Compound & Symmetry & System & Method & Remark & Result \\
\hline
Si-I & - & substitutional Al adjacent to substitutional Pt, spin state with total moment 0 μB for defect charge +1 and 1 μB for defect charge 0 & DD-r2SCAN + one-dimensional multiphonon theory with HSE06 coupling & the carrier changes its orbital on the way; from an extrapolated curve; such values missed their lab check badly, and real capture can be far faster & hole-capture cross section of the 0 charge state at room temperature, direct multiphonon process 8.6e-16 cm² \\
m-ZrO$_{2}$ & - & As incorporated on the Zr sublattice, spin state with total moment 1 μB for defect charge 0 and 0 μB for defect charge -1 & HISS + one-dimensional multiphonon theory with HSE06 coupling & one charge is never the lowest (negative U); the host also self-traps holes; other routes probably dominate; such values missed their lab check badly, and real capture can be far faster & hole-capture cross section of the -1 charge state at room temperature, direct multiphonon process 9.8e-18 cm² \\
monoclinic Ga$_{2}$O$_{3}$ & - & Na incorporated on the Ga sublattice, Ga sublattice position coordinated by 6 O atoms, mean separation 2.00 Å, total spin magnetization 1 μB (charge state -1), 0 μB (charge state -2) & HISS + one-dimensional multiphonon theory with HSE06 coupling & the host also self-traps holes; from an extrapolated curve; near or past the s-wave limit, so it only shows fast capture; such values missed their lab check badly, and real capture can be far faster & hole-capture cross section of the -2 charge state at room temperature, direct multiphonon process 3.8e-14 cm² \\
wurtzite GaN & P6$_{3}$mc, #186 & Be incorporated on the Ga sublattice adjacent to a vacant Ga site, total magnetization (μB): 3 for q = -1, 2 for q = -2, metastable minimum for q = -2 & DD-r2SCAN + one-dimensional multiphonon theory with HSE06 coupling & the spin is unsure; the carrier changes its orbital on the way; from an extrapolated curve; other routes probably dominate; such values missed their lab check badly, and real capture can be far faster & hole-capture cross section of the -2 charge state at room temperature, direct multiphonon process 1.8e-22 cm² \\
monoclinic HfO2 & P21/c & vacancy of O next to a vacancy of O, on the O site with 4 Hf neighbours at a mean 2.20 Å and the O site with 4 Hf neighbours at a mean 2.20 Å, net spin 0 μB at charge 0 and 1 μB at charge -1, in a metastable form at charge 0 & r2SCAN + one-dimensional multiphonon theory with HSE06 coupling & other routes probably dominate; such values missed their lab check badly, and real capture can be far faster & σ$_{n}$(T = 300 K) for direct multiphonon capture of an electron at a defect of charge 0 4e-18 cm² \\
corundum (Al$_{2}$O$_{3}$) & - & W incorporated on the Al sublattice, spin state with total moment 1 μB for defect charge +2 and 2 μB for defect charge +1 & r2SCAN + one-dimensional multiphonon theory with HSE06 coupling & a lower state was found; from an extrapolated curve; such values missed their lab check badly, and real capture can be far faster & hole-capture cross section of the +1 charge state at room temperature, direct multiphonon process 1.3e-21 cm² \\
wurtzite ZnO & P63mc & Sb on Zn's site, net spin 0 μB at charge +3 and 1 μB at charge +2, in a metastable form at charge +3 & r2SCAN + one-dimensional multiphonon theory with HSE06 coupling & one charge is never the lowest (negative U); from an extrapolated curve; near or past the s-wave limit, so it only shows fast capture; such values missed their lab check badly, and real capture can be far faster & σ$_{n}$(T = 300 K) for direct multiphonon capture of an electron at a defect of charge +3 3.4e-12 cm² \\
4H-SiC & - & P incorporated on the C sublattice adjacent to a vacant C site, hk configuration on C sites, total magnetic moment 0 μ_B for q = +1 and 1 μ_B for q = 0 & DD-r2SCAN + one-dimensional multiphonon theory with HSE06 coupling & one charge is never the lowest (negative U); from an extrapolated curve; other routes probably dominate; such values missed their lab check badly, and real capture can be far faster & σ$_{n}$(T = 300 K) for direct multiphonon capture of an electron at a defect of charge +1 8.1e-17 cm² \\
ordered Hf$_{0.5}$Zr$_{0.5}$O$_{2}$ & Pc, #7 & Ta incorporated on the Hf sublattice adjacent to a H interstitial, total magnetization (μB): 1 for q = +1, 0 for q = 0, metastable minimum for q = +1 & HSE06 + one-dimensional multiphonon theory & one charge is never the lowest (negative U); a lower electronic state was found; one vibration describes it poorly; the host also self-traps holes; such values missed their lab check badly, and real capture can be far faster & hole-capture cross section of the 0 charge state at room temperature, direct multiphonon process 4.2e-17 cm²; hole-capture cross section of the 0 charge state at 150 K, direct multiphonon process 4.5e-17 cm²; hole-capture cross section of the 0 charge state at 450 K, direct multiphonon process 5.2e-17 cm²; hole trapping coefficient at room temperature via direct multiphonon emission, trap charge state 0 prior to capture 3.1e-10 cm³/s; E$_{a}$ of the hole-capture cross-section σ$_{p}$(T) around 300 K (initial charge state q = 0) 0.01 eV \\
alpha-quartz SiO2 & P3221 & Mg on Si's site next to interstitial Li, net spin 1 μB at charge 0 and 0 μB at charge -1 & DD-r2SCAN + one-dimensional multiphonon theory with HSE06 coupling & from an extrapolated curve; other routes probably dominate; such values missed their lab check badly, and real capture can be far faster & hole-capture cross section of the -1 charge state at room temperature, direct multiphonon process 3.4e-20 cm² \\